Calculated properties

r2SCAN+rVV10 predicts that the reaction AlMe3 → C3H8Al* + H* (by C-H scission; AlMe3 = trimethylaluminium) at a full inhibitor layer of bis(dimethylamino)dimethylsilane (bound by SiMe2(NMe2)2 → SiC6H17N2* + ½ H2; 1.9 per nm²) on Ru (0001), bare (1.57 nm² cell) (remark: an unconfirmed saddle; other bonds change too; the inhibitors move aside, over an unknown barrier) has a Bader charge of the reacting C atom at the transition state of -0.48 e and a Bader charge of the reacting H atom at the transition state of -0.05 e.
r2SCAN+rVV10 gives the reaction [C2H4S]H* + RuO4 → [C2H4S]ORuO2(OH)* at a full inhibitor layer of ethanethiol (bound by EtSH → C2H5S* + ½ H2; 6.1 per nm²) on Cu (111), bare (1.48 nm² cell) a Bader charge of the reacting C atom at the transition state of -0.23 e and a Bader charge of the reacting H atom at the transition state of 0.49 e.